Simulation summary

hybrid DFT (HSE06) predicts that copper(I) selenide (Cu₂Se) (space group P42₁2) has a calculated smallest direct band-gap energy Eg,dir of 0.37 eV. In the lab, Cu2Se (fluorite, Fm-3m) shows a band gap of 1.2 eV (300 K, direct, uncertain).

DFT (r2SCAN) gives the (310) surface of Na₁₅Sc₇Ir₈O₃₀ (space group C2/m) a surface energy σ of 1.30 J/m^2.

hybrid DFT (HSE06) gives Cs₂CuAsSe₄ (space group I-4) a calculated smallest direct band-gap energy Eg,dir of 1.66 eV, a calculated Eg^SOC of 1.63 eV, a crystallographic density Dx of 4.60 g/cc and an energy relative to competing phases of 20 meV atom⁻¹.

DFT (r2SCAN) gives a neutral Ca vacancy in Ca₈Au₃Si₁₂ (space group Amm2) (Ca-rich limit) a formation energy of 3.55 eV.